formula & system & method & remark & result \\
\hline
slab model of the cubic ZrO$_2$ (111) surface (Fm-3m, free-standing, 5 cation layers) & +3% biaxial in-plane strain, bare slab, symmetry-preserving & r²SCAN+rVV10 & not checked against measurements; keeps its phase only while its symmetry is held & average Bader charge per cation in cation layer 1 from each surface, both sides averaged 2.68 e; average Bader charge per cation in cation layer 2 from each surface, both sides averaged 2.71 e; average Bader charge per cation in cation layer 3 from each surface, both sides averaged 2.72 e \\
slab model of the monoclinic HfO$_2$ (110) surface (P21/c, free-standing, 8 cation layers) & HCl coverage of 3 per 38 Å² on each side & r²SCAN+rVV10 & not checked against measurements & average Bader charge per cation in cation layer 1 from each surface, both sides averaged 2.61 e; average Bader charge per cation in cation layer 2 from each surface, both sides averaged 2.64 e; average Bader charge per cation in cation layer 3 from each surface, both sides averaged 2.66 e; average Bader charge per cation in cation layer 4 from each surface, both sides averaged 2.66 e \\
Pca2_1 Hf$_{0.5}$Zr$_{0.5}$O$_2$ (011) slab in vacuum (8 cation layers) & polar axis: c, cation order: alternating Hf/Zr planes, biaxial strain: -1.5%, adsorbates: none & r²SCAN+rVV10 & not checked against measurements; it may have no barrier to the lower form; only metastable & mean QTAIM charge of the cations in cation plane 1 from the surface at the positive end of the polarization 2.57 e; mean QTAIM charge of the cations in cation plane 2 from the surface at the positive end of the polarization 2.65 e; mean QTAIM charge of the cations in cation plane 3 from the surface at the positive end of the polarization 2.66 e; mean QTAIM charge of the cations in cation plane 4 from the surface at the positive end of the polarization 2.66 e; mean QTAIM charge of the cations in cation plane 5 from the surface at the positive end of the polarization 2.65 e; mean QTAIM charge of the cations in cation plane 6 from the surface at the positive end of the polarization 2.66 e \\